{"compound": "Ba7MgSn12O32", "space_group": "Cm", "method": "r2SCANh", "theoretical band gap with spin-orbit coupling [eV]": 3.44, "density [g/cm³]": 5.81, "energy above competing phases [meV/atom]": 74}
{"compound": "AuGeTe", "space_group": "Pbcn", "method": "r2SCAN+D4", "barrier to sliding [meV/Å²]": 9.69, "barrier to sliding, at the harder gap if there are two [meV/Å²]": 9.69}